Simulation summary

According to HSE06 on r2SCAN geometries, an O atom (bonded to 1 In, 1 Ga and 1 Zn; 2.71 Å from the defect) at an O vacancy holding one H (charge +1; as H on metal; the missing O was bonded to 2 In and 1 Ga; nearest metals Ga at 1.9 Å, In at 2.1 Å, In at 2.5 Å, Ga at 3.5 Å and In at 3.5 Å) in a-InGaZnO$_4$ model prepared by cooling at 270 K/ps (remark: such values missed their lab check; a learned potential made the glass) has a quadrupole coupling C_Q of ¹⁷O of 5.92 MHz.

At the ωB97M-V//r2SCAN+rVV10 with a CCSD(T) cluster correction level, the ligand transfer F* + SiCl3(CH3) → Cl* + SiFCl2(CH3), which hands Cl to a top Si atom (originally bonded to 3 O and 1 F) on α-cristobalite SiO$_2$(101) slab with a surface concentration of 4.9 F atoms per nm² (lateral cell area of 1.63 nm²) (remark: r2SCAN+rVV10 missed its lab check on barriers) shows an activation barrier (from the adsorbed state) of 2.25 eV, a transition-state energy (relative to the separated reactants) of 1.86 eV, a reverse barrier (from the adsorbed products) of 2.12 eV and an overall barrier (largest rise from any state to a later one, desorption included) of 2.25 eV.

At the rev-vdW-DF2 level, an ordered monolayer of the phosphonic acid C11H26NO3P (R-PO(OH)2 → RPO3H* + ½ H2, R = 11-aminoundecyl) on clean Cu(111) single-crystal surface (4.55 molecules/nm², 1 per cell) shows a number of gauche bonds in the tails of 0 per cell, a mean number of bonds to the surface of 2 per molecule and a mean bond length from the molecule's O to the surface's Cu of 2.06 Å.

According to HSE06-D3(BJ)//r2SCAN+rVV10, the reaction Si2H6(g) → SiH3* + SiH3* (dissociative adsorption; the two halves go to facing atoms of two dimer rows) at whichever two nearby dimer atoms give the lowest path (bare Si and bare Si) on clean Si(001)-2×1 at an in-plane strain of −3.0% (2.22 nm² slab cell) (remark: r2SCAN+rVV10 missed its lab check on barriers; a state with two lone dangling bonds may have a lower, spin-polarized form) has an activation barrier (from the adsorbed state) of 0.45 eV, a transition-state energy (relative to the separated reactants) of -0.38 eV, a reverse barrier of 1.81 eV and an overall barrier (largest rise from any state to a later one) of 0.45 eV.

According to rev-vdW-DF2, Ru in place of one Mo atom 5.0 Å below the Si-terminated tetragonal MoSi2(112) surface has a height of Ru above the clean surface's top atoms of -5.04 Å, a displacement of Ru from the lattice site of 0.00 Å, a distance from Ru to the nearest Si of 2.60 Å, a distance from Ru to the nearest Mo of 3.16 Å, a Bader charge of Ru of -0.65 e and a largest displacement of a host atom of 0.12 Å.

According to transition-state theory on ωB97M-V//r2SCAN+rVV10, CF3COOH adsorbed on NH$_2$/NH-terminated amorphous Si$_3$N$_4$ (4.3 NH$_2$/nm², 4.3 NH/nm²) (10 Pa gas pressure, 1.16 nm² cell) (remark: not checked against measurements; one patch of a glass that a learned potential made; the slab has a lower form) has a log10 of the equilibrium fractional coverage by the intact molecule, ignoring reactions (250 °C) of -4.9.

At the HSE06//r2SCAN+rVV10 level, ML-MoS$_2$ with a substitutional Cl density of 1.4 nm⁻² on S sites (lateral cell area of 1.40 nm²) shows a shift of the vacuum level from the unmodified surface (against the potential deep in the slab) of -0.10 eV.

At the r2SCAN on r2SCAN+rVV10 geometries level, an O atom (in Cl2HHfO; bonded to H and Hf; accepting an H bond from O) of the adsorbed product of the step O-HfCl3* + H2O → O-HfCl2(OH)* + HCl (earlier: HfCl4 binds at O-H and loses Cl as HCl) on amorphous Ta2O5 with 4.7 OH per nm² (coverage 0.79 per nm²) (remark: one small patch, and a learned potential made the glass; the surface is metastable, as it has a lower form; the product may have lower forms) shows a Bader charge of O (ground state) of -1.30 e, a Bader charge of O (with the core hole, counting its charge) of -0.79 e and an adsorbate's gain of Bader electrons with the core hole (which overstates the charge transfer) of 0.20.